triclinic InGa$_2$Al$_3$As$_6$ (P1), antimony on the arsenic site (site 4 of 6), sublattice concentration 1/12 | revPBE+D3(BJ) (remark: doubtful: it includes the strain energy of another functional's geometry) | ΔE$_{sub}$: 0.65 eV
TaCd3 (P4/mmm), W substituting for Ta, under +0.5% of biaxial strain in the (001) plane, 1 in 8 | WC (remark: doubtful: it includes the strain energy of another functional's geometry) | ΔE$_{sub}$: 1.06 eV
rhombohedral TiNbRu$_4$Al$_2$ (R-3m), germanium on the aluminum site, sublattice concentration 1/8 | DFT (PBE) (remark: doubtful: it includes the strain energy of another functional's geometry) | ΔE$_{sub}$: 0.41 eV
Ge3Si3N8 (C2), B substituting for Ge (site 1 of 2), 1 in 6 | WC (remark: doubtful: it includes the strain energy of another functional's geometry) | ΔE$_{sub}$: -0.23 eV
orthorhombic Si$_4$C$_3$Ge (Amm2), arsenic on the germanium site, sublattice concentration 1/4 | DFT (PBEsol) (remark: doubtful) | ΔE$_{sub}$: -0.60 eV
alpha-Ge$_3$N$_4$, sulfur on the nitrogen site (site 3 of 4), sublattice concentration 1/16 | DFT-LDA (remark: doubtful: it includes the strain energy of another functional's geometry) | ΔE$_{sub}$: 3.38 eV
monoclinic Al$_4$C$_3$ (C2/m), lead on the aluminum site (site 1 of 2), doped at 1 in 16, biaxially strained by +1.2% in the (11-20) plane | r2SCAN meta-GGA (remark: doubtful: it includes the strain energy of another functional's geometry) | ΔE$_{sub}$: 5.84 eV
tetragonal LaCuGa$_3$ (I4mm), cobalt on the copper site, sublattice concentration 1/5 | r²SCAN+rVV10 (remark: doubtful: it includes the strain energy of another functional's geometry) | ΔE$_{sub}$: 0.52 eV
TaNb3P4 (Pmm2), Zr substituting for Nb (site 3 of 3), under -1.2% of biaxial strain in the (010) plane ({100} on the underlying tetragonal axes), 1 in 12 | SevenNet-0 (machine-learned potential) | ΔE$_{sub}$: -0.39 eV
hexagonal W$_2$MoN$_3$ (P-6m2), tantalum on the tungsten site, sublattice concentration 1/8 | DFT (PBEsol) | ΔE$_{sub}$: -2.20 eV
monoclinic In$_2$Ga$_4$PSb$_5$ (Pm), germanium on the antimony site (site 2 of 5), sublattice concentration 1/10 | r²SCAN+SOC (remark: doubtful: it includes the strain energy of another functional's geometry) | ΔE$_{sub}$: 0.54 eV
rhombohedral BiSbTe$_3$ (R3m), silicon on the bismuth site, sublattice concentration 1/7 | DFT-LDA (remark: doubtful: it includes the strain energy of another functional's geometry) | ΔE$_{sub}$: 1.11 eV
rhombohedral Zn$_3$Al$_2$S$_6$ (R3), nitrogen on the sulfur site (site 3 of 4), sublattice concentration 1/18 | DFT (PBEsol) | ΔE$_{sub}$: 2.81 eV
Ti3Se4Te2 (P-3m1), Sb substituting for Te, 1 in 8 | DFT (PBEsol) (remark: doubtful: it includes the strain energy of another functional's geometry) | ΔE$_{sub}$: 0.87 eV
AlBN2 (P3m1), Si substituting for Al, 1 in 9 | PET-OMat-S (machine-learned potential) | ΔE$_{sub}$: 0.39 eV
Cu3BiS3 (P212121), Se substituting for S (site 2 of 3), 1 in 12 | DFT (PBEsol) (remark: doubtful: it includes the strain energy of another functional's geometry) | ΔE$_{sub}$: 0.24 eV
Ba2HfZrO6 (P4/mmm), Nb substituting for Hf, 1 in 4 | DFT (PBEsol) | ΔE$_{sub}$: 2.81 eV
orthorhombic BaTiO$_3$ (Amm2), vanadium on the titanium site, sublattice concentration 1/6 | DFT (PBEsol) | ΔE$_{sub}$: 2.44 eV
rhombohedral ordered In$_{0.5}$Al$_{1.5}$O$_3$ (R3), germanium on the aluminum site (site 1 of 3), sublattice concentration 1/12 | PBE+D3(BJ) | ΔE$_{sub}$: 5.82 eV
rutile TiO$_2$, vanadium on the titanium site, sublattice concentration 1/8 | AM05 (remark: doubtful: it includes the strain energy of another functional's geometry) | ΔE$_{sub}$: 2.41 eV
wurtzite MgTe, phosphorus on the tellurium site, sublattice concentration 1/18 | DFT (PBE) (remark: doubtful: it includes the strain energy of another functional's geometry) | ΔE$_{sub}$: 2.13 eV
trigonal HfSn$_2$S$_5$Se (P3m1), antimony on the selenium site, sublattice concentration 1/4 | DFT (PBE) (remark: doubtful: it includes the strain energy of another functional's geometry) | ΔE$_{sub}$: 1.45 eV
hexagonal La$_3$ScGe$_3$ (P-6m2), titanium on the scandium site, sublattice concentration 1/4 | PET-OMat-S (machine-learned potential) | ΔE$_{sub}$: 0.61 eV
A-La$_2$O$_3$, chlorine on the oxygen site (4-fold site), sublattice concentration 1/18 | r2SCAN meta-GGA | ΔE$_{sub}$: 4.76 eV
SiPCl (P1), Br substituting for Cl, 1 in 10 | DFT-LDA | ΔE$_{sub}$: 0.34 eV
ScInN2 (R-3m), Ge substituting for N, under +1.2% of biaxial strain in the (0001) plane ({111} on the underlying cubic axes), 1 in 14 | DFT (PBEsol) | ΔE$_{sub}$: 5.13 eV
monoclinic Na$_2$TaO$_3$ (C2/m), cadmium on the sodium site (site 2 of 3), sublattice concentration 1/12 | r2SCAN meta-GGA | ΔE$_{sub}$: 3.90 eV
orthorhombic ordered Ge$_{0.25}$Si$_{0.75}$O$_2$ (Cmmm), aluminum on the silicon site (site 1 of 2), sublattice concentration 1/6 | DFT (PBEsol) | ΔE$_{sub}$: 1.09 eV
trigonal ordered MoSe$_{1.5}$Te$_{0.5}$ (P3m1), antimony on the selenium site (site 2 of 3), doped at 1 in 27, biaxially strained by -1.5% in the (0001) plane | DFT-LDA (remark: doubtful: it includes the strain energy of another functional's geometry) | ΔE$_{sub}$: 1.80 eV
rock-salt AgCl, zinc on the silver site, sublattice concentration 1/16 | DFT-LDA (remark: doubtful) | ΔE$_{sub}$: 0.03 eV
trigonal Pb$_3$S$_2$Se (P-3m1), arsenic on the sulfur site, sublattice concentration 1/8 | PET-MAD-S 1.6 (machine-learned potential) | ΔE$_{sub}$: 1.46 eV
monoclinic ordered Zr$_{0.5}$Ti$_{0.5}$Cu (Cm), cobalt on the copper site (site 1 of 3), sublattice concentration 1/12 | r2SCAN meta-GGA (remark: doubtful: it includes the strain energy of another functional's geometry) | ΔE$_{sub}$: -0.29 eV